First-principles data

Task: estimate the r²SCAN+rVV10 result for Co on Mo's site in 3R-MoS2 in R3m (remark: this charge state isn't settled).
Answer: Bader charge of the Co atom (defect charge 0) 0.74 e and Bader charge of the Co atom (defect charge -1) 0.82 e

Q: What does DFT-r2SCAN give for Co on B's site in zinc-blende BP in F-43m?
A: The Bader charge of the Co atom (defect charge +1) is 0.16 e.

Q: What does DFT-r2SCAN give for interstitial Co in β-MoSi2 in P6222 (remark: may be far off, from a poor partition)?
A: The Bader charge of the Co atom (defect charge -1) is -2.51 e.

Q: What does DFT-r2SCAN give for Co on Ga's site in GaAl7N8 in Cm (an ordered alloy)?
A: The Bader charge of the Co atom (defect charge +2) is 1.32 e, the Bader charge of the Co atom (defect charge 0) is 1.34 e and the Bader charge of the Co atom (defect charge -1) is 1.07 e.

Q: What does DFT-r2SCAN give for the Co_Zr defect in monoclinic zirconia in P21/c?
A: The Bader charge of the Co atom (defect charge +3) is 1.66 e, the Bader charge of the Co atom (defect charge +2) is 1.69 e, the Bader charge of the Co atom (defect charge +1) is 1.75 e, the Bader charge of the Co atom (defect charge -1) is 1.69 e, the Bader charge of the Co atom (defect charge -2) is 1.40 e and the Bader charge of the Co atom (defect charge -3) is 1.00 e.

Task: estimate the DFT-r2SCAN result for interstitial Co in α-AlF3 in R-3c.
Answer: Bader charge of the Co atom (defect charge +2) 1.55 e, Bader charge of the Co atom (defect charge +1) 0.86 e, Bader charge of the Co atom (defect charge -1) -0.43 e and Bader charge of the Co atom (defect charge -2) -1.03 e

Task: estimate the r²SCAN+rVV10 result for a top Co atom (originally bonded to 5 Cl) carrying 1 DME (DME = 1,2-dimethoxyethane) on (10-14) surface of CoCl2 (1.49 nm² cell).
Answer: Bader charge of the Co atom 1.26 e, total Bader charge of the ligands 0.05 e, outward displacement of the Co atom 0.18 Å, length of the Co atom's shortest bond to the surface 2.37 Å and number of the Co atom's remaining bonds to the surface 5

Q: What does DFT-r2SCAN give for Co on Cu's site in Cu2O in Pn-3m?
A: The Bader charge of the Co atom (defect charge +1) is 0.89 e and the Bader charge of the Co atom (defect charge 0) is 0.67 e.

Task: estimate the DFT-r2SCAN result for the Co_Al defect in InAl7N8 in Cm (an ordered alloy, on the 4b site with 4 N neighbours at a mean 1.89 Å).
Answer: Bader charge of the Co atom (defect charge +2) 1.31 e, Bader charge of the Co atom (defect charge 0) 1.33 e and Bader charge of the Co atom (defect charge -1) 1.07 e

Task: estimate the r²SCAN+rVV10 result for the Co_i defect in hexagonal cadmium sulfide.
Answer: Bader charge of the Co atom (defect charge +2) 0.88 e and Bader charge of the Co atom (defect charge +1) 0.56 e

Task: estimate the DFT-r2SCAN result for interstitial Co in alpha-Ga2O3 in R-3c.
Answer: Bader charge of the Co atom (defect charge +4) 1.58 e, Bader charge of the Co atom (defect charge +3) 1.38 e and Bader charge of the Co atom (defect charge +1) 0.78 e

Task: estimate the DFT-r2SCAN result for the Co_Si defect in disilicon dinitride oxide in Cmc21.
Answer: Bader charge of the Co atom (defect charge +1) 1.46 e, Bader charge of the Co atom (defect charge 0) 1.60 e, Bader charge of the Co atom (defect charge -1) 1.49 e and Bader charge of the Co atom (defect charge -2) 1.22 e

Q: What does r²SCAN+rVV10 give for the added Co atom (originally bonded to 3 Co) carrying 2 CO on adatom-bearing Co(0001) (1.31 nm² cell)?
A: The Bader charge of the Co atom is 0.73 e, the total Bader charge of the ligands is -1.63 e, the outward displacement of the Co atom is 0.21 Å, the length of the Co atom's shortest bond to the surface is 2.32 Å and the number of the Co atom's remaining bonds to the surface is 4.